DFT results

compound & space group & system & theory & remark & result \\
\hline
Cd2Hg2SeTe3 & Pm, No. 6 & substitutional bromine on the selenium site (Br_Se), 25% Br substitution & hybrid DFT (HSE06) & - & theoretical width of the largest electronic gap close to E_F 0.276 eV; theoretical E_gap (HOMO-LUMO) 0.000 eV \\
Ti2Nb3CN4 & P-6m2, No. 187 & neutral carbon self-interstitial (C_i), 40 atoms/cell & v2-sregTM & - & density of electronic states g(E) within roughly 0.4 eV on either side of the Fermi level 0.418 states/eV per atom \\
2H-MoSSe & P63mc, No. 186 & free-standing 2D crystal, thickness of 3 layers & HSE06@PBE & doubtful & ionization potential (IP) 6.02 eV \\
Ti4W & P21/m, No. 11 & (001) surface plane, slab thickness = 13.8 Å & DFT (r2SCAN) & - & theoretical bandgap 0.00 eV \\
YAuGa6 & P4/mmm & Pt substituting for Au, 1 in 4 & r²SCAN+SOC & - & density of electronic states g(E) within roughly 0.4 eV on either side of the Fermi level 0.258 states/eV per atom \\
ThIrBi & - & thin film exposing the (110) face, about 7 Å thick, with yttrium in place of the outermost thorium & DFT-PBEsol & - & mean nearest-neighbor separation 2.760 Å; thickness between the outermost atoms 5.012 Å; minimum distance d_min from a substitution site to any atom in the rest of the slab 2.800 Å \\
Ta3NbW2Ru2 & Pmm2, No. 25 & neutral tungsten antisite on the tantalum site (W_Ta) (site 1 of 3), 32 atoms/cell & hybrid DFT (HSE06) & - & density of electronic states g(E) within roughly 0.4 eV on either side of the Fermi level 0.327 states/eV per atom \\
Ga5Al3P8 & Pm, No. 6 & neutral vacancy on the aluminum sublattice (V_Al) (site 1 of 3), 32 atoms/cell & DFT-PBEsol & doubtful & total magnetic moment per cell 0.459 μ_B; highest spin magnetic moment among all atomic sites 0.146 μ_B \\